Compound; Symmetry; Method; Result
IrMn3Ge; P2_13, No. 198; r²SCAN; "site moments (Ir) 0.05 μB; site moments (Ge) -0.05 μB"
Sc2Ru3Si; P63/mmc; r²SCAN; "site moments (Sc) -0.10 μB; site moments (Ru) 0.69 μB"
Cr2KF12; P-1, No. 2; r2SCAN+U+rVV10; site moments (Cr) 0.51 μB
Fe9YLa2; R-3m, No. 166; r²SCAN; "site moments (La) -0.43 μB; site moments (Y) -0.36 μB"
MnHg2CsBr8; P-1, No. 2; r2SCAN+U+rVV10; site moments (Mn) 3.97 μB
Fe6RhSi; P4/mmm; r²SCAN; "site moments (Rh) 1.07 μB; site moments (Si) -0.11 μB"
Rb7EuFe6O34P8; P-1, No. 2; r2SCAN+U; site moments (Eu) 5.95 μB
Cr2Sr2BaO8; C2, No. 5; r2SCAN+U; site moments (Cr) 0.78 μB